PBEsol on HSE06 geometries run on wurtzite aluminum nitride [P63mc], V_Al-Zr_Al pair, charge +1, spin 3/2, about Cs symmetry, nucleus: N with 3 Al at 1.89 to 1.94 Å and 1 Zr at 2.93 Å, 3.55 Å from the atom with the most spin (remark: the ground state is unsure) finished: isotropic ¹⁴N hfcc = 6.83 MHz, axial part b of the ¹⁴N hyperfine interaction (A∥ = a_iso + 2b) = 9.91 MHz, ¹⁴N nuclear quadrupole coupling constant = 4.06 MHz, Voronoi spin population of the atom = 0.670 electrons